DFT results

According to r²SCAN+rVV10, PdScSi (P$\bar{6}$2m) has a mean atomic volume of 16.2 Å³/atom.
At the r²SCAN+SOC level, Ga$_3$LiSc$_2$ (P3m1) shows a density of electronic states g(E) within roughly 0.2 eV on either side of the Fermi level of 0.232 states/eV per atom.